At the hybrid DFT (HSE06) level, Sn substituting for In (next to 3 Ag, 12 Cu and 1 In) in AgCu8In3 (P3m1) (1 in 9) (remark: doubtful: it includes the strain energy of another functional's geometry) shows a ΔE_sub of 0.14 eV. At the DFT (r2SCAN) level, neutral V_As (site 7 of 7) in InGa5AlAs7 (R3m) (42-site supercell) shows a mean outward NN displacement Δr around the defect of -0.233 Å and a maximum host-atom displacement of 0.495 Å. At the r²SCAN+rVV10 level, Ti_Sc in ScAlO3 perovskite (1 in every 8 substituted) shows a calculated max. energy gap near EF of 3.245 eV and a calculated energy gap between occupied and unoccupied states of 0.943 eV. At the DFT (r2SCAN) level, neutral V_Br (next to 1 In and 5 K) in K3InBr4 (I4/mmm) (32-site supercell) shows a calculated max. energy gap near EF of 1.680 eV and a calculated energy gap between occupied and unoccupied states of 0.935 eV. At the hybrid DFT (HSE06) level, the (1 0 0) surface of PdTe5 (P2/m) (d_slab = 15.3 Å) shows a near-Fermi-level density of states (DOS, window half-width ≈ 0.2 eV) of 0.397 states/eV per atom. According to vdW-DF2, CaPtGe (P-62m) (remark: doubtful: it includes the strain energy of another functional's geometry) has a ΔEf of -0.81 eV/atom. According to DFT (r2SCAN), Rh4Pd (Immm) has a volume per atom of 13.9 Å³ per atom. At the PET-OMAD-S (machine-learned potential) level, KAlTe2 (C2/c) shows a modulus of rigidity (Hill average) of 6.87 GPa, an E_Hill of 17.69 GPa, a Poisson's ratio (Hill) of 0.287, a polycrystalline P-wave velocity of 2.467 km s⁻¹, a shear sound speed (polycrystalline) of 1.349 km s⁻¹ and a ΘD (elastic) of 136.5 K. According to DFT (PBEsol), neutral O_i in SrAg4Ge2 (P2/m) (28-site supercell) has a near-Fermi-level density of states (DOS, window half-width ≈ 0.4 eV) of 0.332 states/eV per atom. According to MACE-MPA-0 (machine-learned potential), neutral Fe_Pt (next to 11 Fe and 1 Mn) in MnFe8Pt2Pd (Pm) (supercell size: 24 atoms, reference: pure elements) (remark: not the ground state) has a formation energy E_f of 0.99 eV. According to hybrid DFT (HSE06), the (001) surface of Ta2WC3 (I4/mmm) (13.2 Å film) has a near-Fermi-level density of states (DOS, window half-width ≈ 0.2 eV) of 0.327 states/eV per atom. At the HISS level, the (1 0 0) surface of PdNiAu6 (I4/mmm) (d_slab = 4.0 Å) shows a near-Fermi-level density of states (DOS, window half-width ≈ 0.2 eV) of 0.251 states/eV per atom and a largest local magnetic moment (spin contribution) of 1.001 μB.